Simulation summary

We ran r²SCAN+rVV10 on In$_7$S$_{10}$ (R32, no. 155) and found that its one-dimensional rms displacement of In atoms at 298 K is 0.128 angstrom and its one-dimensional rms displacement of S atoms at 298 K is 0.136 angstrom. We ran DFT-r2SCAN on Rb$_2$WO$_4$ (C2/m, no. 12) and found that its one-dimensional rms displacement of Rb atoms at 298 K is 0.149 angstrom, its one-dimensional rms displacement of W atoms at 298 K is 0.122 angstrom and its one-dimensional rms displacement of O atoms at 298 K is 0.169 angstrom. We ran DFT-r2SCAN on Ca$_2$Si$_9$B$_{36}$C (Cm, no. 8) and found that its one-dimensional rms displacement of Ca atoms at 298 K is 0.075 angstrom, its one-dimensional rms displacement of Si atoms at 298 K is 0.061 angstrom, its one-dimensional rms displacement of B atoms at 298 K is 0.062 angstrom and its one-dimensional rms displacement of C atoms at 298 K is 0.057 angstrom. We ran DFT-r2SCAN on scheelite ThGeO$_4$ and found that its one-dimensional rms displacement of Th atoms at 298 K is 0.061 angstrom, its one-dimensional rms displacement of Ge atoms at 298 K is 0.060 angstrom and its one-dimensional rms displacement of O atoms at 298 K is 0.081 angstrom. When YZr$_5$O$_{12}$ (P1, no. 1) is calculated with DFT-r2SCAN, the one-dimensional rms displacement of Y atoms at 298 K is 0.067 angstrom, the one-dimensional rms displacement of Zr atoms at 298 K is 0.062 angstrom and the one-dimensional rms displacement of O atoms at 298 K is 0.080 angstrom. We ran r²SCAN+U on YBiNi$_2$O$_6$ (R3, no. 146) and found that its one-dimensional rms displacement of Y atoms at 298 K is 0.072 angstrom, its one-dimensional rms displacement of Bi atoms at 298 K is 0.059 angstrom, its one-dimensional rms displacement of Ni atoms at 298 K is 0.069 angstrom and its one-dimensional rms displacement of O atoms at 298 K is 0.078 angstrom. We ran DFT-r2SCAN on ErNiGa$_2$ (Cmcm, no. 63) and found that its one-dimensional rms displacement of Er atoms at 298 K is 0.078 angstrom, its one-dimensional rms displacement of Ni atoms at 298 K is 0.079 angstrom and its one-dimensional rms displacement of Ga atoms at 298 K is 0.083 angstrom. When C-type Tm$_2$O$_3$ is calculated with DFT-r2SCAN, the one-dimensional rms displacement of Tm atoms at 298 K is 0.059 angstrom and the one-dimensional rms displacement of O atoms at 298 K is 0.071 angstrom. We ran DFT-r2SCAN on La$_5$B$_4$N$_9$ (Pbcm, no. 57) and found that its one-dimensional rms displacement of La atoms at 298 K is 0.071 angstrom, its one-dimensional rms displacement of B atoms at 298 K is 0.069 angstrom and its one-dimensional rms displacement of N atoms at 298 K is 0.087 angstrom. We ran DFT-r2SCAN on MgZnO$_2$ (I$\bar{4}$2d, no. 122) and found that its one-dimensional rms displacement of Mg atoms at 298 K is 0.081 angstrom, its one-dimensional rms displacement of Zn atoms at 298 K is 0.084 angstrom and its one-dimensional rms displacement of O atoms at 298 K is 0.082 angstrom. We ran DFT-r2SCAN on Sc$_6$Co$_{16}$Si$_7$ (Fm$\bar{3}$m, no. 225) and found that its one-dimensional rms displacement of Sc atoms at 298 K is 0.071 angstrom, its one-dimensional rms displacement of Co atoms at 298 K is 0.064 angstrom and its one-dimensional rms displacement of Si atoms at 298 K is 0.067 angstrom. When GaAl$_2$Te$_3$ (C2/m, no. 12) is calculated with r²SCAN+rVV10, the one-dimensional rms displacement of Ga atoms at 298 K is 0.124 angstrom, the one-dimensional rms displacement of Al atoms at 298 K is 0.126 angstrom and the one-dimensional rms displacement of Te atoms at 298 K is 0.123 angstrom. We ran DFT-r2SCAN on Hf$_2$ZrPd$_4$Sb$_4$ (I$\bar{4}$2m, no. 121) and found that its one-dimensional rms displacement of Hf atoms at 298 K is 0.071 angstrom, its one-dimensional rms displacement of Zr atoms at 298 K is 0.070 angstrom, its one-dimensional rms displacement of Pd atoms at 298 K is 0.077 angstrom and its one-dimensional rms displacement of Sb atoms at 298 K is 0.076 angstrom. When KCu$_4$S$_3$ (P4/mmm, no. 123) is calculated with DFT-r2SCAN, the one-dimensional rms displacement of K atoms at 298 K is 0.141 angstrom, the one-dimensional rms displacement of Cu atoms at 298 K is 0.150 angstrom and the one-dimensional rms displacement of S atoms at 298 K is 0.109 angstrom. When Na$_2$Si$_2$O$_5$ (P2$_1$/c, no. 14) is calculated with DFT-r2SCAN, the one-dimensional rms displacement of Na atoms at 298 K is 0.112 angstrom, the one-dimensional rms displacement of Si atoms at 298 K is 0.076 angstrom and the one-dimensional rms displacement of O atoms at 298 K is 0.099 angstrom. We ran DFT-r2SCAN on Zr3Al (Pm-3m) and found that its one-dimensional rms displacement of Zr atoms at 298 K is 0.075 angstrom and its one-dimensional rms displacement of Al atoms at 298 K is 0.080 angstrom. We ran r²SCAN+U on trirutile-type NiTa$_2$O$_6$ and found that its one-dimensional rms displacement of Ni atoms at 298 K is 0.067 angstrom, its one-dimensional rms displacement of Ta atoms at 298 K is 0.078 angstrom and its one-dimensional rms displacement of O atoms at 298 K is 0.074 angstrom. When Nd$_4$O$_4$Se$_3$ (Amm2, no. 38) is calculated with DFT-r2SCAN, the one-dimensional rms displacement of Nd atoms at 298 K is 0.075 angstrom, the one-dimensional rms displacement of O atoms at 298 K is 0.083 angstrom and the one-dimensional rms displacement of Se atoms at 298 K is 0.102 angstrom. When YFe$_4$Al$_8$ (I4/mmm, no. 139) is calculated with DFT-r2SCAN, the one-dimensional rms displacement of Y atoms at 298 K is 0.069 angstrom, the one-dimensional rms displacement of Fe atoms at 298 K is 0.064 angstrom and the one-dimensional rms displacement of Al atoms at 298 K is 0.075 angstrom. When Mn5O8 (C2/m) is calculated with r²SCAN+U, the one-dimensional rms displacement of Mn atoms at 298 K is 0.065 angstrom and the one-dimensional rms displacement of O atoms at 298 K is 0.073 angstrom. We ran DFT-r2SCAN on CaB$_4$S$_7$ (Pmn2$_1$, no. 31) and found that its one-dimensional rms displacement of Ca atoms at 298 K is 0.149 angstrom, its one-dimensional rms displacement of B atoms at 298 K is 0.078 angstrom and its one-dimensional rms displacement of S atoms at 298 K is 0.078 angstrom. We ran DFT-r2SCAN on ZrVP (Pnma, no. 62) and found that its one-dimensional rms displacement of Zr atoms at 298 K is 0.055 angstrom, its one-dimensional rms displacement of V atoms at 298 K is 0.058 angstrom and its one-dimensional rms displacement of P atoms at 298 K is 0.061 angstrom. We ran DFT-r2SCAN on La$_6$TaO$_{12}$ (R$\bar{3}$, no. 148) and found that its one-dimensional rms displacement of La atoms at 298 K is 0.079 angstrom, its one-dimensional rms displacement of Ta atoms at 298 K is 0.066 angstrom and its one-dimensional rms displacement of O atoms at 298 K is 0.093 angstrom. When BaZnSnF$_6$ (P3, no. 143) is calculated with DFT-r2SCAN, the one-dimensional rms displacement of Ba atoms at 298 K is 0.113 angstrom, the one-dimensional rms displacement of Zn atoms at 298 K is 0.110 angstrom, the one-dimensional rms displacement of Sn atoms at 298 K is 0.119 angstrom and the one-dimensional rms displacement of F atoms at 298 K is 0.148 angstrom.